formula	system	theory	remark	²⁹Si a_iso [MHz]	²⁹Si dipolar hyperfine coupling T (A∥ = a_iso + 2T) [MHz]
diamond cubic elemental silicon	(S_Si–C_Si) defect complex, charge +1, spin 1/2, about C3v symmetry, nucleus: Si with 1 C at 1.91 Å and 3 Si at 2.37 to 2.41 Å, 1.91 Å from the atom with the most spin, mean of 3 alike	r2SCAN on HSE06 geometries	sensitive to the k-mesh; rough, as it's sensitive to the k-mesh; the isotropic part lacks core polarization	28.8	0.93